Q: What does r2SCAN give for SrPd₂Ga [No. 166]?
A: The bulk modulus is 91 GPa.

Task: estimate the r2SCAN result for Ti₃AuC [No. 221].
Answer: volume 14.4 Å³ per atom

Task: estimate the r2SCAN result for Sr3PbBr8 [C222].
Answer: r2SCAN gap without the coupling 4.44 eV

Q: What does r2SCAN give for Mg₅Pd₆In [No. 71]?
A: The absorption of a small sphere in water (400 to 700 nm) is 36 μm²/μm³ and the absorption of a small sphere in water (700 to 1350 nm) is 2.5 μm²/μm³.